First-principles data

compound & space group & system & theory & remark & energy of substitution [eV] \\
\hline
Mg9Si5 & P63/m & Al substituting for Mg (11-fold site), 1 in 18 & r2SCAN+SOC & doubtful: it includes the strain energy of another functional's geometry & 1.02 \\
SrCa$_{2}$Te$_{3}$ & P$\bar{3}$m1, no. 164 & antimony-for-tellurium substitution (SbTe) (next to 3 Ca and 3 Sr), 1 in 12 & DFT-r2SCAN & - & 2.61 \\
Hf$_{4}$AuGaN$_{2}$ & P$\bar{6}$m2, no. 187 & iron-for-gallium substitution (FeGa), 1 in 4 & DFT-PBEsol & doubtful & 2.10 \\
MAX-phase Ti$_{2}$GaC & - & phosphorus-for-carbon substitution (PC), 1 in 8 & SevenNet-0 (machine-learned potential) & - & 0.90 \\
Ba$_{2}$ScBiO$_{6}$ & Fm$\bar{3}$m, no. 225 & tin-for-bismuth substitution (SnBi), 1 in 4 & SevenNet-0 (machine-learned potential) & - & -1.40 \\
Sc$_{2}$InN$_{3}$ & Pmmm, no. 47 & zinc-for-indium substitution (ZnIn), 1 in 4 & PET-MAD-S 1.6 (machine-learned potential) & - & 0.70 \\
ordered Mg$_{0.5}$Zn$_{0.5}$Sc & P4mm, no. 99 & aluminum-for-zinc substitution (AlZn), 1 in 8 & DFT-HSE06 & - & -0.15 \\
rock salt HfN & - & magnesium-for-hafnium substitution (MgHf), 1 in 27 & rev-vdW-DF2 & doubtful: it includes the strain energy of another functional's geometry & 1.02 \\
tetragonal zircon BiVO4 & I41/amd & P substituting for O, 1 in 24 & AM05 & doubtful: it includes the strain energy of another functional's geometry & 6.30 \\
α-MgAgSb & - & gold-for-silver substitution (AuAg) (9-fold site), 1 in 8 & r2SCAN-L & doubtful: it includes the strain energy of another functional's geometry & -0.38 \\
Pb$_{5}$Sn$_{3}$Te$_{8}$ & Cmmm, no. 65 & sodium-for-lead substitution (NaPb) (site 3 of 3), 1 in 10 & DFT-HSE06 & doubtful: the cells may differ in a second way, such as a distortion that only some of them made, so their differences needn't come from the stated change & -0.65 \\
WPt$_{8}$ & I4/mmm, no. 139 & silver-for-platinum substitution (AgPt) (next to 10 Pt and 2 W), 1 in 24 & SevenNet-l3i5 (machine-learned potential) & - & 0.58 \\